Calculations on Li2SiO3 (Cmc21) (-3.6% biaxial strain in the (001) plane) with GW (G₀W₀@PBE) yield a theoretical smallest valence-to-conduction band gap at the same k-point of 8.800 eV.